compound & space group & system & functional & formation energy [eV] \\
\hline
RuCoCu2Al6 & P3m1, #156 & neutral antisite aluminum on the ruthenium sublattice (Al_Ru), 40 atoms per supercell, pure elements as reference & r2SCAN+SOC & 1.59 \\